Computed values

amorphous Al₂O₃ with 7.2 OH/nm², reaction [CH3O3S]* + Mo(CO)6 → [CH3O3S]Mo(CO)5* + CO at a full inhibitor layer of methanesulfonic acid (bound by MeSO3H + OH* → CH3SO3* + H2O; 3.6 per nm²), 1.11 nm² slab cell, gas phase at 10 Pa by transition-state theory on HSE06-D3(BJ)//r2SCAN+rVV10 (remark: not checked against measurements; one patch of a glass that a learned potential made; the slab has a lower form; with estimated vibrations) -> Arrhenius activation energy at 250 °C, relative to the adsorbed state 1.42 eV, log10 of the first-order rate constant for reaction of the adsorbed species, in s⁻¹, at 250 °C -0.2, log10(k_rev/s⁻¹) at 250 °C 7.9, Arrhenius activation energy for desorption of the gaseous product at 250 °C 0.20 eV, log10 k in s⁻¹ for the product desorption step at 250 °C 12.5, log10 of the reaction probability at 250 °C -12.4